Hf3ZrSe8 (space group P-3m1, No. 164); HSE06@PBE; calculated band gap 0.92 eV
AgCuAl3 (space group P3m1), Pb substituting for Ag, 1 in 6; PBEsol (remark: doubtful); substitution energy 1.30 eV
Tl2O (thallous oxide), substitutional N on the O site (N_O) in a sheet, dopant: N, 11.1%; HSE06@PBE; ionization potential 4.98 eV
wurtzite aluminum nitride, (11-20) slab, 4.7 Å thick film; PBEsol; surface energy 2.51 J/m²
ZrTiSi2, slab model of the (100) surface, around 8 Å in thickness, indices relative to the ordered structure's axes, outermost Ti exchanged for Nb; PBE; work function 3.87 eV
trigonal tellurium, (10-11) slab, 5.3 Å thick film; PBE (remark: doubtful: it includes the strain energy of another functional's geometry); surface energy 0.34 J/m²
AgPb, slab model of the (110) surface, ~13 Å thick, outermost Ag replaced by Li; BLYP; work function 3.28 eV
rock-salt strontium selenide, (110) slab, 6.6 Å thick film; LDA (remark: doubtful: it includes the strain energy of another functional's geometry); surface energy 0.93 J/m²